Relaxed structures from a DFT study of Si on Hf's site near the interface of amorphous HfO2 on amorphous InGaZn4O7

They can include metastable forms and reference structures, such as a clean host or a free molecule. Learned potentials proposed many of the starting structures, and made any amorphous part.

A periodic cell (Ga11Hf39In11O157SiZn44, charge -1, net moment 1 μB), relaxed in r2SCAN:
263
Lattice="11 0 0 0 11 0 0 0 26.5684" pbc="T T T"
O 4.375 8.578 0.171
O 10.951 7.07 0.57
O 2.934 6.441 0.689
In 1.482 2.471 0.834
O 6.761 8.933 0.939
O 9.716 9.454 0.876
Zn 7.336 7.076 1.139
Zn 0.154 10.749 1.057
O 6.173 5.516 1.325
Zn 5.906 1.754 1.439
O 1.288 4.427 1.469
Zn 2.86 8.327 1.509
O 1.858 9.924 1.487
O 5.166 10.947 1.53
In 7.994 10.467 1.608
O 10.861 1.54 2.006
Zn 4.433 5.977 1.995
Zn 3.321 0.024 2.156
Zn 10.175 7.898 2.196
O 7.803 1.411 2.309
O 2.634 1.828 2.464
O 5.397 3.216 2.562
Zn 5.538 9.107 2.551
O 8.907 4.098 2.656
Zn 6.931 4.326 2.699
Ga 9.305 2.334 2.767
O 8.429 7.233 2.781
O 4.246 7.757 2.895
Zn 1.474 5.138 3.215
O 3.455 5.377 3.613
O 0.128 6.487 3.629
O 7.057 9.932 3.586
Zn 0.99 1.815 3.703
In 3.745 3.181 3.746
O 10.278 9.151 3.892
O 4.014 10.543 3.994
In 9.051 5.689 4.11
Zn 5.806 0.229 4.376
O 1.721 3.494 4.434
O 9.975 1.855 4.502
Zn 8.234 8.701 4.498
O 7.102 4.859 4.611
Ga 3.616 6.993 4.636
O 2.206 8.331 4.552
Zn 10.175 10.918 4.708
Ga 0.422 7.931 4.751
O 5.054 2.034 5.018
O 1.285 0.269 5.073
Ga 2.758 10.005 5.156
Zn 6.398 3.334 5.473
O 8.289 7.176 5.66
O 5.072 7.351 5.71
O 10.071 4.945 5.839
Zn 1.069 4.677 5.907
Zn 9.589 3.053 6.096
Zn 6.546 6.115 6.095
O 8.913 10.336 6.071
O 2.421 6.085 6.231
O 6.032 10.821 6.374
Ga 1.201 1.343 6.616
O 0.118 7.907 6.556
O 7.798 2.394 6.708
Zn 5.388 8.957 6.736
Zn 4.707 1.293 6.764
Ga 7.724 0.477 6.894
O 0.486 2.991 6.92
O 5.359 4.467 6.859
O 3.331 9.457 6.863
In 9.481 6.555 7.309
Zn 10.257 9.553 7.349
O 2.875 1.1 7.352
Zn 3.734 5.286 7.469
Zn 2.032 7.666 7.52
O 0.07 0.336 7.676
O 7.632 5.521 7.945
In 6.603 3.639 8.403
O 6.366 8.33 8.352
Ga 2.711 10.454 8.433
O 5.245 1.999 8.51
O 7.739 0.257 8.712
Zn 0.679 3.863 8.712
O 10.678 5.514 8.703
O 9.436 8.375 8.719
O 3.506 6.903 8.835
O 1.458 9.117 8.762
O 2.635 4.147 8.857
Zn 3.344 2.363 9.205
Ga 0.275 0.919 9.423
Zn 4.663 8.345 9.469
Zn 5.815 0.502 9.572
In 6.736 6.446 9.593
O 4.24 10.246 9.566
O 2.085 0.782 9.786
In 7.75 9.32 9.764
O 10.782 2.593 9.884
O 5.352 4.88 10.014
Zn 8.316 1.369 10.347
In 10.977 8.925 10.264
O 10.131 10.865 10.349
O 7.39 3.122 10.398
In 3.302 5.497 10.429
Ga 10.305 5.892 10.433
O 8.455 6.11 10.844
O 6.076 7.982 10.886
O 0.608 7.075 10.974
O 4.048 2.13 11.057
O 6.982 10.965 11.069
Zn 5.584 3.346 11.353
In 3.388 0.022 11.48
O 8.975 8.841 11.471
Zn 8.434 4.278 11.623
O 10.439 4.553 11.736
Zn 10.836 2.625 11.843
O 1.608 9.824 11.776
O 2.311 4.564 12.079
O 3.737 6.89 12.094
Zn 2.117 8.004 12.094
O 9.119 1.621 12.2
Zn 9.382 10.628 12.184
Zn 2.755 2.663 12.512
Zn 8.266 7.366 12.478
Ga 5.172 7.968 12.616
O 4.741 9.779 12.555
Zn 6.406 10.771 12.903
Zn 0.656 5.51 12.956
O 5.161 4.052 13.144
O 0.953 1.838 13.27
O 3.696 1.003 13.449
O 6.562 7.015 13.442
Zn 1.059 10.813 13.52
O 6.482 1.641 13.613
O 8.208 4.123 13.567
Zn 3.538 5.226 13.556
O 1.361 7.18 13.638
Ga 8.207 2.275 13.7
O 10.228 9.988 13.809
O 9.469 6.706 13.862
Zn 6.505 5.075 14.034
Zn 10.734 8.128 14.208
O 7.208 9.611 14.307
O 3.015 3.268 14.483
Hf 4.835 2.292 14.647
O 2.216 9.768 14.612
Zn 4.089 10.323 14.588
O 0.058 4.498 14.654
O 4.619 8.284 14.701
O 9.091 1.381 14.996
Hf 1.125 2.953 15.117
O 3.165 5.937 15.328
Hf 8.795 10.299 15.343
Hf 9.326 5.384 15.371
Hf 2.483 7.918 15.36
Hf 6.532 7.857 15.512
O 7.327 5.925 15.676
O 4.906 0.734 15.98
O 5.296 3.847 15.954
O 0.531 7.655 16.024
O 8.356 3.779 16.211
O 8.623 8.37 16.151
O 0.013 2.076 16.473
O 10.581 10.13 16.452
O 7.748 0.343 16.748
O 2.06 3.572 16.903
Hf 8.964 2.072 17.047
Hf 3.609 4.922 17.011
O 5.332 6.482 16.99
O 5.969 9.068 17.036
O 2.947 8.53 17.153
O 9.779 5.98 17.287
Hf 6.694 4.615 17.392
Hf 10.228 7.96 17.463
Hf 5.896 0.053 17.669
Si 0.315 10.813 17.711
O 1.65 0.666 17.894
Hf 4.494 7.928 18.151
O 7.386 2.772 18.291
O 10.109 0.733 18.4
Hf 0.953 2.527 18.424
O 10.181 3.457 18.383
O 4.95 4.198 18.46
O 3.067 6.194 18.495
O 0.276 9.461 18.664
O 7.582 5.798 18.84
O 8.748 8.547 18.95
O 4.667 9.906 18.904
O 7.304 0.132 19.191
O 5.081 1.51 19.201
Hf 9.452 5.103 19.329
O 2.256 3.789 19.431
O 0.369 6.981 19.356
Hf 9.094 10.463 19.772
O 5.572 7.402 19.872
Hf 4.175 3.246 20.075
Hf 1.834 5.685 20.179
Hf 7.143 1.99 20.304
Hf 7.584 7.606 20.308
O 0.582 1.969 20.459
O 8.538 3.68 20.522
Hf 1.03 8.764 20.461
O 2.338 10.344 20.532
Hf 4.338 10.95 20.546
O 8.914 1.157 20.83
O 10.901 4.723 20.785
O 2.65 7.577 20.862
O 8.938 6.393 21.016
O 5.861 3.393 21.139
O 10.777 10.293 21.096
O 3.325 1.66 21.15
O 3.609 5.053 21.258
O 8.257 9.457 21.359
O 6.094 0.529 21.488
Hf 10.008 2.721 21.555
Hf 4.666 7.287 21.71
Hf 1.555 0.759 21.81
O 4.669 9.411 21.872
O 10.942 7.912 22.09
O 6.655 7.947 22.206
O 1.392 5.841 22.392
Hf 10.184 5.872 22.566
O 7.82 2.461 22.741
O 5.782 5.826 22.676
Hf 6.509 10.019 22.757
O 10.814 1.149 22.933
O 1.719 3.155 22.904
Hf 9.892 9.789 22.933
Hf 6.543 4 23.018
O 1.552 9.67 22.987
O 10.292 3.886 23.221
Hf 2.932 4.586 23.18
O 3.61 7.25 23.432
Hf 1.583 7.653 23.442
O 8.278 5.424 23.517
O 4.62 3.417 23.645
O 8.265 10.811 23.58
O 2.376 0.919 23.762
O 8.866 8.168 23.791
Hf 7.085 7.031 24.12
O 5.712 0.528 24.26
Hf 0.513 2.43 24.487
O 10.987 6.687 24.506
O 6.052 8.847 24.545
Hf 7.76 1.447 24.675
O 10.751 9.662 24.799
Hf 4.054 1.819 24.863
Zn 9.12 4.083 24.946
O 2.478 5.609 24.887
O 7.168 3.516 25.03
Hf 1.83 10.386 24.997
O 9.543 2.038 25.139
O 5.593 6.067 25.283
O 2.142 8.371 25.271
O 2.381 2.878 25.542
Hf 3.906 7.114 25.523
O 10.974 4.07 25.741
Hf 9.849 8.047 25.685
O 3.642 10.975 25.782
O 8.178 6.978 25.938
O 0.822 0.845 26.043
Hf 5.549 10.137 26.109
O 7.28 0.339 26.339
Zn 5.892 4.346 26.308
O 5.073 2.551 26.393
Hf 1.091 5.603 26.415

A periodic cell (Ga11Hf39In11O157SiZn44, charge +2), relaxed in HSE06:
263
Lattice="11 0 0 0 11 0 0 0 26.5684" pbc="T T T"
O 4.382 8.562 0.214
O 10.917 7.021 0.579
O 2.933 6.446 0.685
O 9.737 9.416 0.84
In 1.519 2.413 0.871
O 6.78 8.888 0.906
Zn 0.226 10.688 1
Zn 7.335 7.014 1.104
O 6.176 5.442 1.282
Zn 5.926 1.71 1.443
O 1.379 4.386 1.481
Zn 2.857 8.301 1.544
In 8.004 10.419 1.546
O 5.169 10.905 1.513
O 1.843 9.873 1.669
O 10.92 1.487 1.982
Zn 4.444 5.944 1.972
O 7.87 1.347 2.225
Zn 10.199 7.869 2.212
Zn 3.343 10.972 2.22
O 2.669 1.781 2.489
Zn 5.557 9.067 2.511
O 5.463 3.129 2.631
O 8.947 4.031 2.638
Ga 9.354 2.269 2.717
Zn 6.967 4.29 2.665
O 8.453 7.146 2.758
O 4.275 7.709 2.901
Zn 1.521 5.08 3.232
O 3.503 5.32 3.614
O 7.087 9.876 3.564
Zn 1.024 1.744 3.728
In 3.778 3.123 3.745
O 0.158 6.415 3.659
O 10.291 9.066 3.921
In 9.106 5.598 4.09
O 4.034 10.464 4.051
Zn 5.822 0.136 4.412
O 1.77 3.43 4.438
Zn 8.236 8.553 4.381
O 9.998 1.781 4.458
O 7.164 4.774 4.594
Ga 3.663 6.94 4.616
O 2.233 8.248 4.614
Zn 10.177 10.846 4.701
Ga 0.445 7.856 4.778
O 1.31 0.202 5.118
O 5.047 1.966 5.05
Ga 2.77 9.929 5.201
Zn 6.409 3.26 5.425
O 8.354 7.093 5.636
O 5.106 7.276 5.704
O 10.104 4.849 5.837
Zn 1.098 4.565 5.916
Zn 6.596 6.041 6.038
Zn 9.612 2.954 6.065
O 8.968 10.355 6.125
O 2.428 5.98 6.249
O 6.056 10.761 6.405
O 0.14 7.847 6.587
Ga 1.231 1.219 6.688
O 7.808 2.321 6.722
Zn 5.416 8.89 6.71
Zn 4.701 1.223 6.79
O 5.412 4.392 6.846
Ga 7.733 0.418 6.943
O 0.489 2.861 6.923
O 3.329 9.388 6.921
In 9.54 6.447 7.279
O 2.897 1.009 7.442
Zn 3.765 5.179 7.435
Zn 10.219 9.473 7.354
Zn 2.06 7.58 7.526
O 0.227 0.133 7.784
O 7.712 5.401 7.9
In 6.634 3.535 8.346
O 6.412 8.249 8.314
O 5.268 1.916 8.544
Ga 2.718 10.35 8.533
Zn 0.696 3.773 8.706
O 10.783 5.502 8.717
O 9.435 8.281 8.744
O 7.772 0.16 8.758
O 3.571 6.798 8.784
O 2.668 4.032 8.868
O 1.579 8.929 8.942
Zn 3.364 2.243 9.269
Zn 4.688 8.265 9.375
Ga 0.349 0.793 9.511
In 6.795 6.353 9.473
Zn 5.815 0.399 9.586
O 4.269 10.138 9.654
O 10.819 2.476 9.845
In 7.764 9.238 9.8
O 2.15 0.66 9.897
O 5.388 4.845 9.966
In 10.951 8.772 10.245
O 7.396 3.039 10.303
Zn 8.265 1.272 10.395
In 3.328 5.444 10.358
Ga 10.349 5.834 10.438
O 10.261 10.705 10.445
O 8.476 6.058 10.782
O 6.184 7.873 10.774
O 6.942 10.853 11.107
O 4.082 2.046 11.16
O 0.557 7.037 11.183
Zn 5.628 3.313 11.29
Zn 8.448 4.201 11.504
O 8.967 8.758 11.52
In 3.495 10.942 11.64
O 10.45 4.489 11.686
Zn 10.825 2.591 11.799
O 2.312 4.627 12.016
O 3.762 6.911 11.993
O 1.776 9.857 12.146
O 9.142 1.519 12.16
Zn 9.388 10.527 12.225
Zn 2.149 7.986 12.274
Ga 5.285 7.901 12.372
Zn 2.764 2.736 12.472
Zn 8.311 7.206 12.466
O 4.767 9.593 12.713
Zn 0.548 5.537 13.019
Zn 6.357 10.694 12.992
O 1.059 1.915 13.131
O 5.218 4.046 13.051
Zn 3.645 5.251 13.346
O 8.137 4.04 13.376
O 6.508 7.149 13.538
O 3.748 0.876 13.619
O 6.565 1.559 13.648
Zn 1.013 10.951 13.553
Ga 8.281 2.259 13.667
O 9.654 6.566 13.754
O 1.346 7.437 13.925
O 10.279 10.055 13.921
Zn 6.587 5.026 14.071
Zn 10.55 8.176 14.26
O 7.38 9.669 14.335
O 3.102 3.309 14.511
Hf 4.928 2.324 14.558
O 0.2 4.332 14.628
O 9.35 1.499 14.917
O 3.345 6.022 15.049
Hf 1.223 2.711 15.134
Zn 3.555 10.725 15.272
Hf 8.866 10.563 15.408
O 1.532 0.354 15.476
Hf 9.661 5.442 15.506
O 7.63 5.973 15.47
Hf 7.045 7.948 15.512
O 5.505 4.026 15.778
Hf 2.131 7.508 15.82
O 8.976 8.463 16.018
O 3.577 8.928 16.004
O 4.8 1.058 16.128
O 8.515 3.836 16.139
O 0.221 6.723 16.198
O 7.641 0.735 16.552
Hf 3.721 4.8 16.616
O 0.026 2.301 16.656
O 5.808 6.779 16.833
O 0.971 9.096 16.759
O 6.174 9.291 16.847
O 2.251 3.446 16.878
Si 0.831 10.753 16.896
O 10.181 10.83 16.952
Hf 9.033 2.213 17.113
Hf 6.938 4.913 17.294
O 9.159 6.005 17.472
O 3.107 6.691 17.483
Hf 5.973 0.243 17.609
Hf 10.316 7.827 17.727
Hf 4.647 8.158 17.743
O 1.493 0.643 18.067
O 4.947 4.518 18.222
O 7.481 3.047 18.305
Hf 0.98 2.631 18.464
O 10.245 3.651 18.49
O 4.521 10.083 18.651
O 8.55 8.482 18.785
O 9.77 1.162 19.023
O 7.359 0.167 19.098
O 5.218 1.687 19.073
O 7.338 5.819 19.112
O 0.114 6.514 19.134
O 10.97 9.203 19.153
O 2.228 4.112 19.341
Hf 9.334 5.182 19.434
O 5.353 7.593 19.643
Hf 9.189 10.256 19.676
Hf 4.232 3.608 19.869
Hf 7.11 2.068 20.177
Hf 7.401 7.587 20.191
O 9.158 1.379 20.309
Hf 4.318 0.139 20.355
Hf 1.529 5.717 20.386
O 0.593 2.34 20.502
O 2.469 7.615 20.627
O 8.414 3.788 20.682
O 2.315 10.784 20.701
Hf 1.143 9.188 20.809
O 3.457 2.008 20.872
O 5.85 3.481 21.014
O 10.718 4.821 21.02
O 8.856 6.567 21.037
O 3.602 5.263 21.115
O 8.104 9.471 21.238
O 10.55 10.396 21.298
O 6.036 0.595 21.374
Hf 4.493 7.341 21.517
O 4.57 9.495 21.64
Hf 9.958 2.908 21.668
Hf 1.766 1.436 21.836
O 6.457 7.907 22.115
O 10.944 7.871 22.111
O 1.437 5.821 22.445
O 7.886 2.306 22.58
Hf 6.32 10.039 22.646
O 5.56 5.737 22.653
Hf 9.948 6.01 22.689
O 10.96 1.488 22.887
Hf 6.601 3.964 22.871
O 1.709 9.477 22.92
Hf 9.664 9.552 22.883
O 1.971 3.272 22.963
Hf 3.23 4.796 23.16
O 3.553 7.198 23.342
O 10.256 4.016 23.377
O 8.072 5.381 23.397
Hf 1.499 7.555 23.536
O 4.705 3.384 23.634
O 8.144 10.657 23.554
O 2.505 0.897 23.681
O 8.817 7.866 23.656
Hf 6.891 6.976 24.031
O 5.689 0.505 24.183
O 5.908 8.8 24.476
Hf 7.762 1.355 24.622
Hf 0.529 2.516 24.552
O 10.927 6.61 24.592
O 10.715 9.49 24.64
Hf 1.852 10.369 24.837
Hf 4.068 1.821 24.857
O 7.203 3.433 24.914
O 2.475 5.622 24.892
O 9.547 1.95 25.099
Zn 9.102 3.968 25.056
O 5.5 6.016 25.254
O 2.15 8.383 25.296
Hf 3.874 7.161 25.524
O 2.391 2.822 25.606
Hf 9.796 7.968 25.71
O 3.635 10.93 25.722
O 0.841 0.765 25.948
O 10.94 4.016 25.88
O 8.098 6.947 25.859
Hf 5.526 10.105 26.089
Zn 5.908 4.297 26.221
O 7.275 0.267 26.268
O 5.133 2.502 26.381
Hf 1.104 5.566 26.455

A periodic cell (Ga11Hf39In11O157SiZn44, charge +1, net moment 1 μB), relaxed in HSE06:
263
Lattice="11 0 0 0 11 0 0 0 26.5684" pbc="T T T"
O 4.386 8.556 0.184
O 10.931 7.067 0.575
O 2.941 6.449 0.663
In 1.535 2.431 0.841
O 9.726 9.456 0.84
O 6.774 8.913 0.911
Zn 0.22 10.716 0.995
Zn 7.336 7.041 1.093
O 6.164 5.48 1.3
Zn 5.913 1.713 1.411
O 1.373 4.397 1.467
Zn 2.847 8.318 1.478
O 5.146 10.908 1.538
In 7.994 10.446 1.552
O 1.825 9.878 1.679
O 10.923 1.516 1.983
Zn 4.426 5.979 1.961
Zn 10.19 7.903 2.193
Zn 3.323 10.978 2.229
O 7.862 1.359 2.272
O 2.668 1.8 2.474
Zn 5.548 9.084 2.504
O 5.475 3.129 2.628
O 8.944 4.049 2.638
Ga 9.355 2.287 2.715
Zn 6.965 4.305 2.658
O 8.454 7.165 2.757
O 4.253 7.74 2.891
Zn 1.518 5.089 3.218
O 3.499 5.34 3.61
O 7.076 9.883 3.571
Zn 1.023 1.764 3.714
In 3.78 3.139 3.726
O 0.157 6.42 3.662
O 10.286 9.079 3.919
In 9.104 5.614 4.084
O 4.019 10.493 4.067
Zn 5.816 0.157 4.395
O 1.774 3.443 4.433
Zn 8.229 8.562 4.374
O 10 1.798 4.461
O 7.159 4.789 4.592
Ga 3.663 6.967 4.595
O 2.226 8.26 4.628
Zn 10.172 10.861 4.696
Ga 0.437 7.865 4.772
O 5.041 1.984 5.046
O 1.3 0.215 5.113
Ga 2.759 9.942 5.208
Zn 6.405 3.274 5.418
O 8.345 7.105 5.637
O 5.1 7.291 5.695
O 10.095 4.86 5.835
Zn 1.09 4.576 5.907
Zn 6.589 6.054 6.033
Zn 9.605 2.966 6.06
O 8.967 10.37 6.125
O 2.413 5.985 6.263
O 6.051 10.774 6.397
O 0.129 7.856 6.58
Ga 1.224 1.232 6.68
O 7.801 2.332 6.72
Zn 5.412 8.904 6.703
Zn 4.691 1.229 6.777
O 5.407 4.407 6.845
Ga 7.726 0.429 6.937
O 0.484 2.874 6.918
O 3.327 9.398 6.924
In 9.535 6.458 7.277
O 2.89 1.017 7.435
Zn 3.756 5.184 7.436
Zn 10.215 9.481 7.355
Zn 2.05 7.579 7.525
O 0.226 0.141 7.777
O 7.71 5.406 7.899
In 6.623 3.541 8.345
O 6.407 8.256 8.308
O 5.263 1.917 8.532
Ga 2.709 10.355 8.529
Zn 0.696 3.782 8.701
O 10.779 5.509 8.712
O 9.435 8.286 8.743
O 7.765 0.163 8.752
O 3.567 6.8 8.792
O 2.667 4.034 8.867
O 1.569 8.932 8.932
Zn 3.362 2.245 9.262
Zn 4.685 8.268 9.372
Ga 0.343 0.798 9.505
In 6.792 6.354 9.472
Zn 5.803 0.404 9.581
O 4.261 10.141 9.648
O 10.812 2.481 9.83
In 7.759 9.239 9.793
O 2.144 0.664 9.892
O 5.388 4.842 9.965
O 7.388 3.041 10.298
In 10.957 8.777 10.256
Zn 8.247 1.272 10.386
In 3.331 5.443 10.366
Ga 10.343 5.838 10.434
O 10.255 10.707 10.435
O 8.472 6.065 10.781
O 6.174 7.866 10.766
O 4.086 2.043 11.147
O 6.924 10.848 11.099
O 0.552 7.035 11.185
Zn 5.627 3.317 11.306
Zn 8.437 4.209 11.499
O 8.957 8.757 11.508
In 3.495 10.928 11.638
O 10.44 4.488 11.676
Zn 10.809 2.59 11.786
O 2.302 4.624 12.006
O 3.764 6.881 12.009
O 9.127 1.514 12.14
O 1.763 9.836 12.103
Zn 9.377 10.524 12.215
Zn 2.165 7.975 12.279
Zn 2.745 2.721 12.432
Ga 5.288 7.867 12.374
Zn 8.32 7.211 12.479
O 4.756 9.556 12.695
Zn 0.538 5.54 13.014
Zn 6.325 10.685 12.991
O 1.044 1.892 13.096
O 5.232 4.053 13.065
O 8.124 4.035 13.365
Zn 3.622 5.206 13.386
O 6.513 7.128 13.54
Zn 1.007 10.931 13.523
O 3.788 0.823 13.605
O 6.547 1.556 13.624
Ga 8.259 2.253 13.644
O 9.66 6.566 13.757
O 1.376 7.429 13.931
O 10.275 10.03 13.895
Zn 6.59 5.02 14.1
Zn 10.579 8.16 14.294
O 7.362 9.643 14.313
O 3.096 3.254 14.405
Hf 4.917 2.318 14.562
O 0.205 4.346 14.614
O 9.323 1.488 14.887
Hf 1.231 2.721 15.1
O 3.338 5.956 15.105
Zn 3.587 10.681 15.251
O 1.573 0.31 15.413
Hf 8.853 10.54 15.377
Hf 9.667 5.453 15.526
O 7.629 5.973 15.495
Hf 7.03 7.934 15.523
O 5.474 4.005 15.819
Hf 2.155 7.477 15.836
O 8.96 8.454 16.014
O 3.612 8.887 15.997
O 4.808 1.036 16.121
O 8.521 3.859 16.139
O 0.219 6.747 16.19
O 7.641 0.703 16.523
O 0.032 2.298 16.59
Hf 3.725 4.797 16.731
O 2.269 3.424 16.835
O 1.023 9.066 16.758
Si 0.888 10.719 16.835
O 10.241 10.774 16.845
O 5.797 6.749 16.856
O 6.182 9.276 16.857
Hf 9.031 2.193 17.061
Hf 6.933 4.882 17.335
O 9.205 6.024 17.492
O 3.106 6.689 17.54
Hf 5.972 0.241 17.618
Hf 10.3 7.86 17.737
Hf 4.672 8.142 17.781
O 1.572 0.614 17.981
O 7.476 3.009 18.275
O 4.952 4.473 18.315
Hf 0.934 2.539 18.456
O 10.262 3.656 18.451
O 10.011 1.126 18.679
O 4.56 10.061 18.663
O 8.574 8.54 18.81
O 7.405 0.2 19.052
O 5.178 1.651 19.102
O 7.38 5.82 19.118
O 10.964 9.26 19.12
O 0.162 6.564 19.166
O 2.224 4.022 19.331
Hf 9.367 5.161 19.439
O 5.411 7.597 19.669
Hf 9.243 10.435 19.714
Hf 4.219 3.473 19.945
Hf 7.168 2.044 20.199
Hf 7.474 7.622 20.211
Hf 4.326 0.096 20.386
Hf 1.55 5.643 20.371
O 0.551 2.21 20.511
O 8.45 3.725 20.633
O 2.338 10.627 20.589
O 2.525 7.529 20.655
Hf 1.133 9.058 20.721
O 8.928 1.197 20.773
O 3.367 1.884 20.945
O 10.749 4.765 20.992
O 5.85 3.43 21.078
O 8.888 6.533 21.059
O 3.563 5.13 21.204
O 8.248 9.485 21.275
O 10.749 10.459 21.299
O 6.064 0.577 21.377
Hf 4.554 7.335 21.558
Hf 9.905 2.778 21.668
O 4.597 9.486 21.688
Hf 1.621 1.135 21.811
O 10.95 7.907 22.111
O 6.531 8.004 22.119
O 1.363 5.825 22.451
O 5.715 5.843 22.573
Hf 10.02 5.967 22.669
Hf 6.375 10.073 22.672
O 7.832 2.435 22.762
O 1.808 3.18 22.927
Hf 6.547 4.015 22.943
O 1.729 9.518 22.907
Hf 9.723 9.678 22.876
O 10.889 1.353 22.977
Hf 3.015 4.658 23.17
O 3.566 7.214 23.342
O 10.248 3.959 23.353
O 8.147 5.397 23.485
Hf 1.524 7.598 23.518
O 4.64 3.442 23.65
O 8.169 10.728 23.595
O 2.534 0.885 23.658
O 8.85 7.984 23.689
Hf 6.967 7.037 24.017
O 5.678 0.539 24.208
Hf 0.462 2.528 24.549
O 5.939 8.838 24.489
O 10.942 6.646 24.578
Hf 7.743 1.429 24.661
O 10.762 9.549 24.66
Hf 4.054 1.825 24.847
Hf 1.854 10.389 24.839
O 2.448 5.644 24.881
O 7.147 3.489 25.009
Zn 9.058 4.058 25.028
O 9.513 2.007 25.188
O 5.544 6.046 25.218
O 2.166 8.403 25.285
O 2.356 2.868 25.547
Hf 3.895 7.144 25.484
Hf 9.813 8.016 25.681
O 3.623 10.959 25.754
O 10.91 4.079 25.858
O 8.123 6.992 25.872
O 0.854 0.796 25.971
Hf 5.513 10.123 26.09
O 7.213 0.337 26.327
Zn 5.866 4.334 26.255
O 5.046 2.542 26.406
Hf 1.086 5.594 26.443
